Simulation summary

At the HSE06 on r2SCAN geometries level, an O atom (bonded to 4 In; 3.28 Å from the defect) at an O vacancy (charge 0; the missing O was bonded to 2 In and 1 Ga; nearest metals Ga at 1.6 Å, In at 2.0 Å, In at 2.2 Å, Ga at 3.0 Å and In at 3.5 Å) in amorphous oxide of In and Ga in the atomic ratio 3:1 (remark: such values missed their lab check; a learned potential made the glass; the sign means little, as η is near 1) shows a C_Q(¹⁷O) of -1.73 MHz.